| Formula | Space group | Method | Remark | Mixing enthalpy with respect to Cmmm Nb₄PdIn and Cmmm Hf₄PdIn [meV atom⁻¹] |
|---|---|---|---|---|
| Hf₂Nb₂PdIn | #6 | WC | doubtful: the cell and its end members may not have kept one structure | 50.13 |
| Hf₃NbPdIn | #6 | DFT-PBEsol | doubtful: the cell and its end members may not have kept one structure | 35.92 |